Simulation summary

crystal; case; functional; remark; ΔG_ads (harmonic approximation, 200 °C, 10 Pa) [eV]; ΔG_ads (harmonic approximation, 300 °C, 10 Pa) [eV]; ΔG_ads (harmonic approximation, 400 °C, 10 Pa) [eV]
NiCp(NO) adsorbed on Ni/Si-terminated NiSi(010) (axes b < a < c); -; optB88-vdW//rev-vdW-DF2; the same calculation in rev-vdW-DF2 missed its lab check on binding energies; -1.61; -1.34; -1.07
N2H4 adsorbate on an ε-TaN(10-11) slab with N termination; -; r2SCAN+rVV10//rev-vdW-DF2; the same calculation in rev-vdW-DF2 missed its lab check on binding energies; -0.90; -0.64; -0.38
Al(CH3CH(CH2)CH3)2(dmap) adsorbed on Al/Ni-terminated NiAl(110); dmap: 1-dimethylamino-2-propoxide; r2SCAN+rVV10//rev-vdW-DF2; the same calculation in rev-vdW-DF2 missed its lab check on binding energies; -0.45; -0.14; 0.16
MoOCl on Si-terminated tetragonal MoSi2(112); -; r2SCAN+rVV10//rev-vdW-DF2; the same calculation in rev-vdW-DF2 missed its lab check on binding energies; -4.28; -3.98; -3.69
NiO adsorbed on Ni(111); -; r2SCAN+rVV10//rev-vdW-DF2; the same calculation in rev-vdW-DF2 missed its lab check on binding energies; -3.32; -3.06; -2.81
SiClI3* on Si-terminated Mo5Si3(110); -; rev-vdW-DF2; "this method missed its lab check on binding energies; some starts fell apart, so it may be short-lived"; -1.12; -0.84; -0.57
CpH adsorbed on Ru(10-11); -; r2SCAN+rVV10//rev-vdW-DF2; "the same calculation in rev-vdW-DF2 missed its lab check on binding energies; some starts fell apart, so it may be short-lived"; -1.84; -1.56; -1.27
SiCl2I2 adsorbed on Si-terminated TiSi(210) (axes b < c < a); -; r2SCAN+rVV10//rev-vdW-DF2; "the same calculation in rev-vdW-DF2 missed its lab check on binding energies; an adsorbate has partly split; some starts fell apart, so it may be short-lived"; -0.61; -0.35; -0.09